Simulation summary

DFT (PBEsol) gives ZrNbCN (space group P4/mmm) (P4/mmm-ordered, unlike-pair fraction 33%) (remark: doubtful: it includes the strain energy of another functional's geometry) an energy per atom referenced to the P4mm-ordered phase with 17% unlike pairs of -10.05 meV per atom.